Q: What does RPBE//rev-vdW-DF2 give for Si$_{2}$H$_{6}$ adsorbed on Si-terminated TaSi$_{2}$(10$\bar{1}$2) precovered with 15.7 F per nm² (supercell area of 1.53 nm²) (remark: the same calculation in rev-vdW-DF2 missed its lab check on clean surfaces; the surface itself rearranges; the layer rearranges into a lower form than its reference; it may split as it lands; an adsorbate has partly split; the layer has a lower arrangement that the search missed; the search may have missed a lower arrangement of the layer; may include a further rebuilding of the surface; it binds differently on the clean surface)?
A: The ΔΔE_ads vs. clean surface (positive = weaker binding) is 0.74 eV.

Q: What does r2SCAN+rVV10//rev-vdW-DF2 give for Mo((CH3)3CN)2(N(CH3)2)2 adsorbed on Mo(321) precovered with 16.2 B per nm² (supercell area of 1.67 nm²) (remark: the same calculation in rev-vdW-DF2 missed its lab check on clean surfaces; an adsorbed state may be short-lived; the clean surface was searched harder than the layer)?
A: The ΔΔE_ads vs. clean surface (positive = weaker binding) is 0.93 eV.

Task: estimate the rev-vdW-DF2 result for Mo(CO)6 adsorbed on Si-terminated tetragonal MoSi2(112) precovered with 6.1 Cl per nm² (1.65 nm² cell) (remark: this method missed its lab check on clean surfaces; the surface itself rearranges; an adsorbed state may be short-lived; the search may have missed a lower arrangement of the layer; may include a further rebuilding of the surface; it binds differently on the clean surface).
Answer: ΔΔE_ads vs. clean surface (positive = weaker binding) 0.03 eV

Q: What does RPBE//rev-vdW-DF2 give for SiH$_{3}$SiH$_{2}$SiH$_{2}$ on nickel-terminated δ-Ni$_{2}$Si(100) (axes b < a < c) with a pre-existing CO coverage of 5.7 per nm² (supercell area of 1.05 nm²) (remark: the same calculation in rev-vdW-DF2 missed its lab check on clean surfaces; the layer rearranges into a higher form than its reference, and a lower one may exist; an adsorbate has partly split)?
A: The ΔΔE_ads vs. clean surface (positive = weaker binding) is 2.36 eV.

Task: estimate the r2SCAN+rVV10//rev-vdW-DF2 result for Rh(EtCp)(cod) adsorbed on Rh(211) precovered with 7.9 O per nm² (1.78 nm² cell, cod: 1,5-cyclooctadiene) (remark: the same calculation in rev-vdW-DF2 missed its lab check on clean surfaces; an adsorbate's ring lies on the surface, and has nearly left its metal; an adsorbed state may be short-lived; the clean surface was searched harder than the layer; the slab's lower magnetic state isn't used; it binds differently on the clean surface).
Answer: ΔΔE_ads vs. clean surface (positive = weaker binding) 2.01 eV

Task: estimate the RPBE//rev-vdW-DF2 result for SiH3SiHSiH3 adsorbed on Si-terminated CoSi2(111) precovered with 2.7 Me-amd per nm² (1.49 nm² cell, Me-amd: N,N'-dimethylacetamidinate) (remark: the same calculation in rev-vdW-DF2 missed its lab check on clean surfaces; a bond is so stretched that an adsorbate may be little more than its pieces; an adsorbed state may be short-lived; the layer has a lower arrangement that the search missed; the clean surface was searched harder than the layer; the clean surface's cell may differ in width).
Answer: ΔΔE_ads vs. clean surface (positive = weaker binding) 2.22 eV

Q: What does optB88-vdW//rev-vdW-DF2 give for Si2Cl6 adsorbed on Si-terminated NiSi2(111) precovered with 15.6 Ni per nm² (1.15 nm² cell) (remark: the same calculation in rev-vdW-DF2 missed its lab check on clean surfaces; it binds differently on the clean surface)?
A: The ΔΔE_ads vs. clean surface (positive = weaker binding) is -0.43 eV.

Task: estimate the rev-vdW-DF2 result for CH3OH adsorbed on Ru(0001) precovered with 2.0 CH2CHCHCH2 per nm² (1.02 nm² cell) (remark: this method missed its lab check on clean surfaces; it binds differently on the clean surface).
Answer: ΔΔE_ads vs. clean surface (positive = weaker binding) 0.19 eV

Q: What does rev-vdW-DF2 give for HCO adsorbed on Ir(111) precovered with 2.5 Me-amd per nm² (1.61 nm² cell, Me-amd: N,N'-dimethylacetamidinate) (remark: this method missed its lab check on clean surfaces; the clean surface's cell may differ in width)?
A: The ΔΔE_ads vs. clean surface (positive = weaker binding) is 0.01 eV.

Q: What does r2SCAN+rVV10//rev-vdW-DF2 give for MoI$_{4}$ adsorbed on Si-terminated Mo$_{3}$Si(110) precovered with 5.9 I per nm² (supercell area of 1.35 nm²) (remark: the same calculation in rev-vdW-DF2 missed its lab check on clean surfaces; it may split as it lands; it binds differently on the clean surface)?
A: The ΔΔE_ads vs. clean surface (positive = weaker binding) is 3.21 eV.

Task: estimate the optB88-vdW//rev-vdW-DF2 result for Al(C$_{2}$H$_{5}$)$_{3}$ on Al/Ir-terminated IrAl(110) in the presence of preadsorbed chlorine (6.8 × 10¹⁴ atoms/cm²) (supercell area of 1.02 nm²) (remark: the same calculation in rev-vdW-DF2 missed its lab check on clean surfaces; an adsorbed state may be short-lived; it may split as it lands; a bond is so stretched that an adsorbate may be little more than its pieces; it binds differently on the clean surface).
Answer: ΔΔE_ads vs. clean surface (positive = weaker binding) 0.57 eV

Task: estimate the optB88-vdW//rev-vdW-DF2 result for SiH$_{2}$I* on Ni/Si-terminated NiSi(111) with 1.9 EtCp/nm² (supercell area of 1.54 nm²) (remark: the same calculation in rev-vdW-DF2 missed its lab check on clean surfaces; the clean surface's cell may differ in width).
Answer: ΔΔE_ads vs. clean surface (positive = weaker binding) -0.09 eV

Task: estimate the r2SCAN+rVV10//rev-vdW-DF2 result for atomic H adsorbed on Co/Si-terminated CoSi(100) precovered with 1.3 iPr-amd per nm² (1.56 nm² cell, iPr-amd: N,N'-diisopropylacetamidinate) (remark: the same calculation in rev-vdW-DF2 missed its lab check on clean surfaces; the slab's lower magnetic state isn't used; the clean surface's cell may differ in width).
Answer: ΔΔE_ads vs. clean surface (positive = weaker binding) -0.04 eV

Q: What does RPBE//rev-vdW-DF2 give for H$_{2}$ adsorbed on a MnP-type RhSi(011) slab (axes b < a < c), Si-terminated and precovered with 8.8 Cl per nm² (supercell area of 1.58 nm²) (remark: the same calculation in rev-vdW-DF2 missed its lab check on clean surfaces; it binds differently on the clean surface)?
A: The ΔΔE_ads vs. clean surface (positive = weaker binding) is 0.18 eV.

Task: estimate the rev-vdW-DF2 result for Al(C2H5)3 adsorbed on Al-terminated γ-TiAl(110) precovered with 2.9 CH3CH(CH3)O per nm² (supercell area of 1.37 nm²) (remark: this method missed its lab check on clean surfaces; it may split as it lands; an adsorbed state may be short-lived; it binds differently on the clean surface).
Answer: ΔΔE_ads vs. clean surface (positive = weaker binding) 0.13 eV

Q: What does optB88-vdW//rev-vdW-DF2 give for AlH3(N(CH3)3) adsorbed on Al-terminated Al3Ta(110) precovered with 8.6 CH3O per nm² (supercell area of 1.4 nm²) (remark: the same calculation in rev-vdW-DF2 missed its lab check on clean surfaces; an adsorbed state may be short-lived; it may split as it lands; the layer has a lower arrangement that the search missed; it binds differently on the clean surface)?
A: The ΔΔE_ads vs. clean surface (positive = weaker binding) is 1.05 eV.

Q: What does rev-vdW-DF2 give for AlH(CH3) adsorbed on Al/Sc-terminated Al3Sc(111) precovered with 5.2 I per nm² (1.16 nm² cell) (remark: this method missed its lab check on clean surfaces; an adsorbed state may be short-lived)?
A: The ΔΔE_ads vs. clean surface (positive = weaker binding) is 0.33 eV.

Q: What does RPBE//rev-vdW-DF2 give for CoCl adsorbed on Al/Co-terminated CoAl(110) precovered with 17.6 Co per nm² (0.91 nm² cell) (remark: the same calculation in rev-vdW-DF2 missed its lab check on clean surfaces; may include the slab's own magnetism; an adsorbed state may be short-lived; the program warned about an electronic state)?
A: The ΔΔE_ads vs. clean surface (positive = weaker binding) is 0.18 eV.

Q: What does r2SCAN+rVV10//rev-vdW-DF2 give for AlH(CH$_{3}$) adsorbed on Al-terminated Al$_{3}$Ti(110) precovered with 10.0 Cl per nm² (supercell area of 1.4 nm²) (remark: the same calculation in rev-vdW-DF2 missed its lab check on clean surfaces; the surface itself rearranges; the layer rearranges into a lower form than its reference; an adsorbed state may be short-lived; may include a further rebuilding of the surface; it binds differently on the clean surface)?
A: The ΔΔE_ads vs. clean surface (positive = weaker binding) is 0.52 eV.

Task: estimate the RPBE//rev-vdW-DF2 result for CH$_{2}$ adsorbed on Si-terminated PtSi(011) (b < a < c) precovered with 15.8 Si nm⁻² (supercell area of 1.58 nm²) (remark: the same calculation in rev-vdW-DF2 missed its lab check on clean surfaces; an adsorbed state may be short-lived; the search may have missed a lower arrangement of the layer).
Answer: ΔΔE_ads vs. clean surface (positive = weaker binding) -0.56 eV

Task: estimate the rev-vdW-DF2 result for Al(CH$_{3}$)$_{2}$Cl on iPr-amd-precovered Al/Ni-terminated NiAl(110) (1.2 iPr-amd/nm²) (1.64 nm² cell, iPr-amd: N,N'-diisopropylacetamidinate) (remark: this method missed its lab check on clean surfaces; the clean surface's cell may differ in width).
Answer: ΔΔE_ads vs. clean surface (positive = weaker binding) 0.24 eV

Q: What does RPBE//rev-vdW-DF2 give for Ti(N(CH3)2)2Cl2 adsorbed on Si-terminated C54-TiSi2(111) precovered with 8.8 Si per nm² (supercell area of 1.82 nm²) (remark: the same calculation in rev-vdW-DF2 missed its lab check on clean surfaces; the search may have missed a lower arrangement of the layer; the clean surface's cell may differ in width; it binds differently on the clean surface)?
A: The ΔΔE_ads vs. clean surface (positive = weaker binding) is 0.29 eV.